Simulation summary

Formula	Case	Method	Remark	Result
grain-boundary Co in fcc Cu (Σ9 asymmetric tilt, planes (111)/(-1-15), axis [1-10])	one impurity atom per 1.00 nm²	DFT-r2SCAN	not checked against measurements	E(solute at its most stable site on either fracture surface) − E(solute on a substitutional site in bulk Cu) 0.01 eV
Sn at the Cu/β-Si3N4 coincidence phase boundary, (111) plane of Cu against (0001) plane of β-Si3N4	Γ = 1/0.50 atoms/nm², 9:1 interface supercell, twisted by 0°, Si3N4 lattice strained -0.3% and -0.3%	DFT-r2SCAN	not checked against measurements; an idealized interface, with no sites tried inside the Si3N4; the conductor would break within itself first; the fracture surfaces are metastable; includes a transfer of charge that parted faces wouldn't have	free-surface segregation energy, solute on the Si3N4 fracture surface, referenced to a substitutional site in bulk copper (negative if bound) -1.14 eV
zirconium at the coincidence-lattice interface of copper (111) with the tantalum-terminated (0001) face of WC-type TaN	Γ = 1/0.66 atoms/nm², 4:3 interface supercell, twisted by 30°, TaN lattice strained -0.6% and -0.6%	DFT-r2SCAN	not checked against measurements; an idealized interface, with no sites tried inside the TaN; the host has moments that may be an artifact; the conductor would break within itself first	surface segregation energy E_seg^surf relative to substitution in bulk Cu, solute on the Cu fracture surface (negative if bound) -0.37 eV
Zn at the Cu/TiN coincidence phase boundary with (111) planes facing each other and N-terminated TiN	Γ = 1/0.66 atoms/nm², 4:3 interface supercell, twisted by 30°, TiN lattice strained -2.4% and -2.4%	DFT-r2SCAN	not checked against measurements; an idealized interface, with no sites tried inside the TiN	free-surface segregation energy, solute on the TiN fracture surface, referenced to a substitutional site in bulk copper (negative if bound) -0.42 eV